Simulation summary

## InGaZnO4 in the amorphous state, O atom (bonded to 1 In and 3 Zn; 2.66 Å from the defect) at an O vacancy holding two H (charge +2; as one H on metal and a hydroxyl; the missing O was bonded to 1 Ga and 3 Zn; nearest metals Zn at 1.8 Å, Zn at 1.9 Å, Zn at 2.7 Å, Ga at 3.1 Å and In at 3.4 Å)
r2SCAN results
remark: not checked against measurements; a learned potential made the glass; without the cell's charged background, about 0.2 eV higher per unit of positive charge; with the core hole its sign may differ
initial-state contribution to the O 1s binding energy shift from the average over O atoms in the defect-free film: 0.43 eV
initial-state oxygen 1s core-electron binding energy minus that of the same atom without the defect: 0.35 eV

## In2O3 in the amorphous state, O atom (bonded to 4 In; 3.88 Å from the defect) at an O vacancy holding two H (charge 0; as two H on metals; the missing O was bonded to 4 In; nearest metals In at 2.1 Å, In at 2.4 Å, In at 2.7 Å, In at 2.8 Å and In at 3.5 Å)
r2SCAN results
remark: not checked against measurements; a learned potential made the glass; includes a lasting rearrangement of the glass; with the core hole its sign may differ
initial-state contribution to the O 1s binding energy shift from the average over O atoms in the defect-free film: 0.44 eV
initial-state oxygen 1s core-electron binding energy minus that of the same atom without the defect: 0.19 eV

## a-In–Ga–Zn–O with cation ratio In:Ga:Zn = 5:1:6, O atom (bonded to 4 In; 3.56 Å from the defect) at an O vacancy (charge +2; the missing O was bonded to 4 In; nearest metals In at 1.7 Å, In at 2.1 Å, In at 2.3 Å, In at 2.5 Å and Zn at 3.2 Å)
r2SCAN results
remark: not checked against measurements; a learned potential made the glass; includes a lasting rearrangement of the glass; without the cell's charged background, about 0.2 eV higher per unit of positive charge; with the core hole its sign may differ
initial-state contribution to the O 1s binding energy shift from the average over O atoms in the defect-free film: -0.29 eV
initial-state oxygen 1s core-electron binding energy minus that of the same atom without the defect: 0.18 eV

## amorphous In-Ga-Zn oxide (In:Ga:Zn = 5:1:3), O atom (neighbours Zn at 1.95 Å (which has 4 O), Ga at 2.06 Å (5 O), In at 2.10 Å (5 O), In at 2.34 Å (6 O)), defect-free, quenched sample 4
r2SCAN results
remark: not checked against measurements; a learned potential made the glass
initial-state contribution to the O 1s binding energy shift from the average over O atoms in the defect-free film: 0.16 eV

## amorphous indium-zinc oxide (1:2 In:Zn), O atom (bonded to 2 In and 2 Zn; 2.73 Å from the defect) at an O vacancy (charge 0; the missing O was bonded to 2 In and 2 Zn; nearest metals Zn at 1.7 Å, In at 1.8 Å, In at 2.1 Å, Zn at 2.9 Å and Zn at 3.5 Å)
r2SCAN results
remark: not checked against measurements; a learned potential made the glass; it may ionize in a larger cell; with the core hole its sign may differ
initial-state contribution to the O 1s binding energy shift from the average over O atoms in the defect-free film: -0.04 eV
initial-state oxygen 1s core-electron binding energy minus that of the same atom without the defect: 0.02 eV

## Ga2O3 in the amorphous state, O atom (bonded to 3 Ga; 3.19 Å from the defect) at interstitial H (charge +1; as a hydroxyl; nearest metals Ga at 2.4 Å, Ga at 2.5 Å, Ga at 3.0 Å, Ga at 3.3 Å and Ga at 3.4 Å)
r2SCAN results
remark: not checked against measurements; a learned potential made the glass; without the cell's charged background, about 0.2 eV higher per unit of positive charge; with the core hole its sign may differ
initial-state contribution to the O 1s binding energy shift from the average over O atoms in the defect-free film: 0.49 eV
initial-state oxygen 1s core-electron binding energy minus that of the same atom without the defect: 0.25 eV

## a-In–Ga–Zn–O with cation ratio In:Ga:Zn = 4:2:3, O atom (bonded to 4 In; 3.14 Å from the defect) at an O vacancy (charge 0; the missing O was bonded to 1 In, 1 Ga and 1 Zn; nearest metals In at 1.4 Å, Zn at 1.9 Å, Zn at 2.7 Å, Ga at 3.1 Å and In at 3.4 Å)
r2SCAN results
remark: not checked against measurements; a learned potential made the glass; with the core hole its sign may differ
initial-state contribution to the O 1s binding energy shift from the average over O atoms in the defect-free film: 0.17 eV
initial-state oxygen 1s core-electron binding energy minus that of the same atom without the defect: -0.16 eV

## amorphous Ga-Zn oxide (Ga:Zn = 1:2), O atom (bonded to 1 Ga and 3 Zn; 3.86 Å from the defect) at interstitial H (charge +1; as a hydroxyl; nearest metals Zn at 2.3 Å, Ga at 2.4 Å, Ga at 2.8 Å, Zn at 3.0 Å and Zn at 3.1 Å)
r2SCAN results
remark: not checked against measurements; a learned potential made the glass; includes a lasting rearrangement of the glass; without the cell's charged background, about 0.2 eV higher per unit of positive charge; with the core hole its sign may differ
initial-state contribution to the O 1s binding energy shift from the average over O atoms in the defect-free film: -0.07 eV
initial-state oxygen 1s core-electron binding energy minus that of the same atom without the defect: 0.07 eV

## amorphous indium-gallium oxide (1:5 In:Ga), O atom (bonded to 3 Ga; 3.08 Å from the defect) at an O vacancy (charge +2; the missing O was bonded to 3 Ga; nearest metals Ga at 2.1 Å, Ga at 2.6 Å, Ga at 2.7 Å, Ga at 3.1 Å and Ga at 3.4 Å)
r2SCAN results
remark: not checked against measurements; a learned potential made the glass; includes a lasting rearrangement of the glass; without the cell's charged background, about 0.2 eV higher per unit of positive charge; with the core hole its sign may differ
initial-state contribution to the O 1s binding energy shift from the average over O atoms in the defect-free film: -0.15 eV
initial-state oxygen 1s core-electron binding energy minus that of the same atom without the defect: -0.14 eV

## a-In–Ga–Zn–O with cation ratio In:Ga:Zn = 10:1:1, O atom (neighbours In at 2.08 Å (which has 4 O), Zn at 2.09 Å (5 O), In at 2.11 Å (5 O), In at 2.52 Å (6 O)), defect-free, quenched sample 3
r2SCAN results
remark: not checked against measurements; a learned potential made the glass
initial-state contribution to the O 1s binding energy shift from the average over O atoms in the defect-free film: 0.17 eV

## a-In–Ga–Zn–O with cation ratio In:Ga:Zn = 2:1:1, O atom (bonded to 1 In and 2 Ga; 3.84 Å from the defect) at interstitial H (charge +1; as a hydroxyl; nearest metals In at 2.4 Å, In at 2.5 Å, Ga at 2.6 Å, In at 2.8 Å and In at 3.0 Å)
r2SCAN results
remark: not checked against measurements; a learned potential made the glass; without the cell's charged background, about 0.2 eV higher per unit of positive charge; with the core hole its sign may differ
initial-state contribution to the O 1s binding energy shift from the average over O atoms in the defect-free film: 0.85 eV
initial-state oxygen 1s core-electron binding energy minus that of the same atom without the defect: 0.07 eV

## a-In–Ga–Zn–O with cation ratio In:Ga:Zn = 1:1:4, O atom (bonded to 2 Ga and 1 Zn; 3.25 Å from the defect) at an O vacancy (charge +2; the missing O was bonded to 1 In, 1 Ga and 2 Zn; nearest metals Zn at 1.7 Å, Zn at 2.1 Å, Ga at 2.3 Å, In at 2.7 Å and Zn at 3.1 Å)
r2SCAN results
remark: not checked against measurements; a learned potential made the glass; without the cell's charged background, about 0.2 eV higher per unit of positive charge; with the core hole its sign may differ
initial-state contribution to the O 1s binding energy shift from the average over O atoms in the defect-free film: 0.16 eV
initial-state oxygen 1s core-electron binding energy minus that of the same atom without the defect: 0.49 eV